Calculated properties

Formula, Symmetry, Case, Functional, Remark, Result, experiment
copper arsenide CuAs2, Pnnm, -, PW91, -, calculated Eg 0.00 eV, -
tantalum vanadium oxide TaVO5, P21/m, "(010) surface, 3.7 Å thick", r2SCAN+rVV10, -, γ_surf 0.72 J/m2, -
BaCeO3, Pnma, "(001) surface, 9.3 Å film", r2SCAN, -, ionisation energy 5.30 eV, -
magnesium zinc cadmium oxide Mg3Zn2CdO6, P31m, "Ga_Zn, 1 in every 6 substituted", r2SCAN, -, energy of substitution -0.21 eV, -
CuAu-ordered InGaP2, -, -, PET-OMAD-S (machine-learned potential), -, formation energy referenced to the F-43m phases of InP and GaP 21.92 meV/atom, -
Al1 B1 N2, Pmc21, -, PBEsol, -, unit cell dimension a 2.816 angstrom; b 5.014 angstrom; c-axis length 4.555 angstrom; density ρ 3.398 g/cm3; avg. NN distance rNN 1.656 angstrom; Al–neighbour distance averaged over the 4 closest atoms 1.865 angstrom, -
AgNO2 (silver(I) nitrite), Imm2, "neutral V_O, 32-atom simulation cell", HSE06@PBE, -, calculated E_gap (HOMO-LUMO) 1.295 eV; net spin magnetic moment per cell 2.001 μB; highest spin moment of any atom 0.378 μB, -
Hf-Ga compound HfGa2, I41/amd, "(001) surface, 18.9 Å thick", PET-OMAD-S (machine-learned potential), -, γ_surf 1.36 J/m2, -
hafnium zirconium titanium nitride Hf2ZrTi2N5, Imm2, "C_N (site 4 of 5), doped with 20% carbon", r2SCAN, -, unit cell dimension a 3.150 angstrom; b 4.474 angstrom; c-axis length 15.72 angstrom; average distance from the impurity site to the 6 nearest atoms 2.196 angstrom; relative change in volume per atom 1.395 %, -
yttrium tantalum niobium oxide Y2TaNbO8, Immm, -, AM05, -, volume 13.2 Å³ per atom, -
MnP-type palladium monosilicide(100) slab, Pnma, 5.5 Å thick, PBEsol, -, γ_surf 1.78 J/m2, -
SrTiO3, Amm2, "neutral Ti vacancy, 30-atom cell", PBE, doubtful, net spin magnetic moment per cell 3.998 μB, -
Sr-Ca-In-Bi compound Sr7CaIn2Bi2, Fmm2, -, r2SCAN, -, volume 40.2 Å³ per atom, -
indium gallium phosphide InGa2P3, P3m1, -, r2SCAN, -, unit cell dimension a 3.958 angstrom; c-axis length 9.744 angstrom, -
tin titanium selenide SnTiSe4, -, free-standing 2D crystal, PBEsol, -, E_vac − EF 5.85 eV, -
β-tin-type indium monoantimonide(100) slab, I-4m2, 17.9 Å thick, r2SCAN, -, E_vac − EF 4.27 eV, "InSb (zinc blende, F-43m): work function = 4.77 eV"
w-boron nitride, -, "neutral V_N, 48-atom simulation cell", HSE06@PBE, -, calculated maximum gap around the Fermi energy 3.635 eV; calculated E_gap (HOMO-LUMO) 1.288 eV; net spin magnetic moment per cell 1 μB; highest spin moment of any atom 0.154 μB, "undoped BN (hexagonal, P63/mmc): band gap = 6.4 eV (approximate)"
Co1 Ir1 Ni1 Ru1 Si8, Pmm2, -, PBE, -, D(E) averaged from about 0.4 eV below to about 0.4 eV above EF 0.357 states/eV per atom, -
CuPt-ordered Ga2AsSb, R3m, "(11-20) surface, 8.3 Å film", PBEsol, -, electron affinity (EA) 4.01 eV, -
Ge1 Si1 Ti1 Zr1, Pm, -, PW91, -, D(E) averaged from about 0.4 eV below to about 0.4 eV above EF 0.411 states/eV per atom, -
Fe2B (iron hemiboride), I4/mcm, "neutral V_B, 24-atom simulation cell, B-rich chemical potentials", MACE-MPA-0 (machine-learned potential), -, energy of formation 1.67 eV, -
NbWCN, P3m1, -, PBE, -, unit cell dimension a 2.962 angstrom; c-axis length 5.575 angstrom, -
LaB6, Pm-3m, "Ca substituting for La, 1 in 4", r2SCAN, -, unit cell dimension a 4.148 angstrom; average distance from the impurity site to the 24 nearest atoms 3.049 angstrom; relative change in volume per atom -0.298 %, -
Ge1 N8 Si5, Pm, "neutral Li_i, 28-atom supercell, elemental reference states", r2SCAN, -, energy of formation 2.26 eV, -
tin germanide SnGe3, P3m1, "(11-20) surface, 8.3 Å slab, dangling bonds saturated with H", r2SCAN, -, ionisation energy 4.78 eV, -
Ti-Pd compound Ti2Pd3, Cmcm, "(001) surface, 4.6 Å thick", PBEsol, -, D(E) averaged from about 0.2 eV below to about 0.2 eV above EF 0.975 states/eV per atom, -
wolframite-type MgWO4, P2/c, "(001) surface, 4.9 Å film", PBEsol, -, electron affinity (EA) 3.36 eV, -
As4 Br1 I3 W4, Pm, -, rev-vdW-DF2, -, formation energy 0.08 eV/atom, -
Nb1 S2 Se2 Sn1, Cm, "free-standing 2D crystal, 1-layer slab", r2SCAN+rVV10, doubtful: it includes the strain energy of another functional's geometry, formation energy -0.66 eV/atom, -
NiSi (nickel monosilicide), -, "(001)-oriented film, thickness ≈ 8 Å, Al substituted for the outermost Si", LDA, -, E_vac − EF 4.22 eV, -
Ge2 N4 Si1, Cc, "neutral N_i, 28-atom simulation cell", HSE06@PBE, -, calculated E_gap (HOMO-LUMO) 1.501 eV; net spin magnetic moment per cell 1 μB; highest spin moment of any atom 0.176 μB, -
S3 Se1 Te1 Zn5, Imm2, -, PBE, -, volume 22.6 Å³ per atom, -